Computed values

Q: What does LAK on r2SCAN geometries give for an O atom (bonded to 1 In, 1 Ga and 2 Zn; 3.63 Å from the defect) at an O vacancy (charge 0; the missing O was bonded to 1 In and 3 Zn; nearest metals In at 1.4 Å, Zn at 1.9 Å, Zn at 2.0 Å, Zn at 2.2 Å and Zn at 3.2 Å) in amorphous In-Ga-Zn oxide (In:Ga:Zn = 2:1:3) (remark: such values missed their lab check; a learned potential made the glass)?
A: The ¹⁷O C_Q is -2.12 MHz.

Q: What does r2SCAN give for an O atom (bonded to 1 In and 2 Ga at 1.85 to 2.21 Å) in amorphous multicomponent oxide with In, Ga and Zn cations in a mole ratio of 1:4:1 (non-defective cell, melt-quench realization 7) (remark: such values missed their lab check; a learned potential made the glass)?
A: The ¹⁷O C_Q is 5.35 MHz and the quadrupolar asymmetry is 0.41.

Q: What does HSE06 on r2SCAN geometries give for an O atom (bonded to 4 In; 3.81 Å from the defect) at interstitial H (charge +1; as a hydroxyl; nearest metals In at 2.6 Å, In at 2.7 Å, In at 2.8 Å, In at 2.9 Å and In at 3.0 Å) in non-crystalline In-Zn oxide of metal composition In:Zn = 2:1 (remark: such values missed their lab check; a learned potential made the glass; the sign means little, as η is near 1)?
A: The ¹⁷O C_Q is 2.52 MHz.

Q: What does LAK on r2SCAN geometries give for an O atom (bonded to 1 Ga and 3 Zn; 2.68 Å from the defect) at an O vacancy holding two H (charge 0; as two H on metals; the missing O was bonded to 2 Ga and 1 Zn; nearest metals Ga at 1.8 Å, Zn at 2.0 Å, Ga at 2.8 Å, Zn at 3.2 Å and Zn at 3.3 Å) in amorphous Ga-Zn oxide (Ga:Zn = 1:5) (remark: such values missed their lab check; a learned potential made the glass; includes a lasting rearrangement of the glass)?
A: The ¹⁷O C_Q is 3.25 MHz.

Q: What does HSE06 on r2SCAN geometries give for an O atom (bonded to 2 In, 1 Ga and 1 Zn; 3.03 Å from the defect) at interstitial H (charge +1; as a hydroxyl; nearest metals Zn at 2.3 Å, Zn at 2.4 Å, Zn at 2.5 Å, Ga at 2.6 Å and In at 2.9 Å) in non-crystalline InGaZnO4 formed by cooling at 3 kelvin per picosecond (remark: such values missed their lab check; a learned potential made the glass; includes a lasting rearrangement of the glass)?
A: The ¹⁷O C_Q is 3.34 MHz.

Task: estimate the r2SCAN result for an O atom (bonded to 4 In; 2.77 Å from the defect) at an O vacancy with one H 2.7 Å away (charge -1; as H on metal; the missing O was bonded to 3 In; the metals nearest to the vacant site are Ga at 1.6 Å, In at 2.1 Å, In at 2.1 Å, In at 2.2 Å and In at 3.9 Å) in amorphous In-Ga-Zn oxide (In:Ga:Zn = 10:1:1) (remark: such values missed their lab check; a learned potential made the glass; it may ionize in a larger cell; metals trap two of the electrons, and in HSE06 such forms are almost never as stable as charge +1).
Answer: ¹⁷O C_Q 1.93 MHz and quadrupolar asymmetry 0.39

Task: estimate the HSE06 on r2SCAN geometries result for an O atom (bonded to 2 In and 1 Ga at 1.91 to 2.11 Å) in non-crystalline In-Ga oxide of metal composition In:Ga = 1:1 (non-defective cell, melt-quench realization 5) (remark: such values missed their lab check; a learned potential made the glass; the sign means little, as η is near 1).
Answer: ¹⁷O C_Q 4.30 MHz

Q: What does HSE06 on r2SCAN geometries give for an O atom (bonded to 2 In and 1 Ga; to 3 In without the defect; 2.44 Å from the defect) at interstitial H (charge -1; as H on metal; nearest metals In at 1.8 Å, In at 1.9 Å, Zn at 3.0 Å, In at 3.2 Å and Ga at 3.2 Å) in amorphous In-Ga-Zn oxide (In:Ga:Zn = 3:2:1) (remark: such values missed their lab check; a learned potential made the glass; usually not the lowest form at this charge; includes a lasting rearrangement of the glass)?
A: The ¹⁷O C_Q is 5.80 MHz.

Q: What does r2SCAN give for an O atom (bonded to 3 In and 1 Ga at 1.93 to 2.35 Å) in non-crystalline In-Ga oxide of metal composition In:Ga = 1:2 (non-defective cell, melt-quench realization 3) (remark: such values missed their lab check; a learned potential made the glass; the sign means little, as η is near 1)?
A: The ¹⁷O C_Q is 1.30 MHz and the quadrupolar asymmetry is 0.94.

Q: What does LAK on r2SCAN geometries give for an O atom (neighbours Zn at 1.93 Å (which has 4 O), Zn at 2.04 Å (4 O), In at 2.20 Å (5 O), In at 2.43 Å (6 O); 2.5 Å from the defect) at an O vacancy holding one H (charge +1; as H on metal; the missing O was bonded to 2 In and 2 Zn; nearest metals Zn at 1.9 Å, In at 2.1 Å, In at 2.2 Å, Zn at 2.3 Å and Zn at 3.0 Å) in non-crystalline In-Zn oxide of metal composition In:Zn = 1:1 (remark: such values missed their lab check; a learned potential made the glass)?
A: The ¹⁷O C_Q is -2.27 MHz and the quadrupolar asymmetry is 0.35.

Q: What does r2SCAN give for an O atom (bonded to 4 Zn; 2.92 Å from the defect) at interstitial H (charge -1; as a hydroxyl; nearest metals Zn at 2.3 Å, Zn at 2.5 Å, Zn at 2.5 Å, Zn at 2.6 Å and Ga at 2.9 Å) in amorphous multicomponent oxide with In, Ga and Zn cations in a mole ratio of 1:1:4 (remark: such values missed their lab check; a learned potential made the glass; it may ionize in a larger cell; metals trap two of the electrons, and in HSE06 such forms are almost never as stable as charge +1; includes a lasting rearrangement of the glass)?
A: The ¹⁷O C_Q is -1.86 MHz and the quadrupolar asymmetry is 0.51.

Q: What does r2SCAN give for an O atom (bonded to 3 Ga; 3.06 Å from the defect) at an O vacancy with one H 2.4 Å away (charge -1; as H on metal; the missing O was bonded to 2 Ga and 1 Zn; the metals nearest to the vacant site are Ga at 1.5 Å, Zn at 1.7 Å, Ga at 2.1 Å, Ga at 2.6 Å and Ga at 2.9 Å) in non-crystalline Ga-Zn oxide of metal composition Ga:Zn = 5:1 (remark: such values missed their lab check; a learned potential made the glass; metals trap two of the electrons)?
A: The ¹⁷O C_Q is 5.60 MHz and the quadrupolar asymmetry is 0.19.

Q: What does HSE06 on r2SCAN geometries give for an O atom (bonded to 3 In and 1 Ga; to 3 In and 1 Zn without the defect; 3.85 Å from the defect) at an O vacancy with one H 3.9 Å away (charge +1; as H on metal; the missing O was bonded to 1 In and 3 Zn; the metals nearest to the vacant site are Zn at 2.0 Å, Zn at 2.1 Å, Zn at 2.4 Å, In at 2.5 Å and In at 3.0 Å) in amorphous multicomponent oxide with In, Ga and Zn cations in a mole ratio of 3:1:1 (remark: such values missed their lab check; a learned potential made the glass)?
A: The ¹⁷O C_Q is -1.54 MHz.

Task: estimate the HSE06 on r2SCAN geometries result for an O atom (bonded to 1 In and 3 Zn; 3.78 Å from the defect) at an O vacancy (charge +2; the missing O was bonded to 4 Zn; nearest metals Zn at 2.0 Å, Zn at 2.1 Å, Zn at 2.3 Å, Zn at 2.5 Å and Zn at 3.5 Å) in amorphous In-Zn oxide (In:Zn = 1:2) (remark: such values missed their lab check; a learned potential made the glass; includes a lasting rearrangement of the glass).
Answer: ¹⁷O C_Q -3.20 MHz

Task: estimate the LAK on r2SCAN geometries result for an O atom (bonded to 3 Ga; 3.46 Å from the defect) (the lower in coupling of 2 such) at interstitial H (charge +1; as a hydroxyl; nearest metals Ga at 2.4 Å, Ga at 2.4 Å, Ga at 2.5 Å, Ga at 2.5 Å and Ga at 2.6 Å) in non-crystalline Ga2O3 (remark: such values missed their lab check; a learned potential made the glass).
Answer: ¹⁷O C_Q 4.73 MHz

Task: estimate the r2SCAN result for an O atom (bonded to 4 Zn; 2.90 Å from the defect) at an O vacancy with one H 2.6 Å away (charge -1; as H on metal; the missing O was bonded to 4 Zn; the metals nearest to the vacant site are Zn at 1.5 Å, Zn at 1.6 Å, Zn at 1.8 Å, Zn at 2.1 Å and Zn at 3.5 Å) in non-crystalline Ga-Zn oxide of metal composition Ga:Zn = 1:2 (remark: such values missed their lab check; a learned potential made the glass; metals trap two of the electrons, and in HSE06 such forms are almost never as stable as charge +1).
Answer: ¹⁷O C_Q 1.88 MHz and quadrupolar asymmetry 0.34